Calculations on KHTeOF4 (P2_1) with r2SCAN yield a largest piezoelectric energy harvesting (PEH) figure of merit of 1.1 GPa.
Calculations on Li2SeO4·H2O (P2_1) with r2SCAN yield a largest piezoelectric energy harvesting (PEH) figure of merit of 4.4 GPa.
Calculations on AgGaSe2 (P-4m2) with r2SCAN+rVV10 and r2SCAN yield a largest piezoelectric energy harvesting (PEH) figure of merit of 0.28 GPa.
Calculations on BaNb2F12 (P1) with r2SCAN yield a largest piezoelectric energy harvesting (PEH) figure of merit of 2.8 GPa.
Calculations on CdC2H3PO3·H2O (Pmn2_1) with r2SCAN+rVV10 and r2SCAN yield a largest piezoelectric energy harvesting (PEH) figure of merit of 6.1 GPa.